crystal & symmetry & theory & direct-transition absorption onset at α = 1 × 10⁴ cm⁻¹ [eV] & computed absorption threshold measured from the band-gap energy [eV] & direct-transition absorption onset at α = 10 × 10⁴ cm⁻¹ [eV] & direct-transition absorption coefficient α(589 nm) [per μm] & ideal PCE at 0.5 μm absorber thickness (direct transitions only) [%] \\
\hline
Sr2FeSbO6 & I4/m & r2SCAN+U shifted to the HSE06 gap & 3.98 & 0.51 & 4.14 & 0.00 & 0.1 \\
w-BN & P6$_{3}$mc & r2SCAN shifted to the HSE06 gap & 10.08 & 3.55 & 10.25 & 0.00 & 0.0 \\
C$_{12}$H$_{20}$N$_{12}$Na$_{2}$NiO$_{18}$ & P$\bar{1}$ & r2SCAN+rVV10 shifted to the HSE06 gap & 6.82 & 2.00 & 7.52 & 0.00 & 0.0 \\
As$_{2}$O$_{12}$SZr$_{2}$ & Cc & r2SCAN shifted to the HSE06 gap & 6.62 & 0.12 & 6.78 & 0.00 & 0.0 \\